Simulation summary

[r2SCAN+U fit to orders] BiMnO3 (space group R3) (remark: from a doubtful fit): Curie-Weiss temperature by the fit to orders = 1094 K [experiment: BiMnO3 (monoclinic distorted perovskite): Curie-Weiss temperature 130 K (magnetic susceptibility)]
[r2SCAN fit to orders] MgVO2 (space group R-3m, no. 166), transition: Néel: Curie-Weiss temperature by the fit to orders = -2142 K
[r2SCAN+rVV10 fit to orders] VSCl (space group P2_1/m, no. 11): Curie-Weiss temperature by the fit to orders = 1024 K, mean-field ordering temperature by the fit to orders = 1027 K
[r2SCAN fit to orders] Ca2TiReO6 (space group P2_1/c, no. 14), transition: Néel: Curie-Weiss temperature by the fit to orders = -645 K